wurtzite aluminum nitride, complex of substitutional O on the N site and substitutional O on the N site, charge +1, spin 1/2, about Cs symmetry, nucleus: Al with 4 N at 1.88 to 1.90 Å, 3.12 Å from the atom with the most spin by DD-PBE0 on HSE06 geometries (remark: this charge is never the stable one) => ²⁷Al quadrupolar coupling constant 1.54 MHz, Voronoi spin population of the atom 0.010 electrons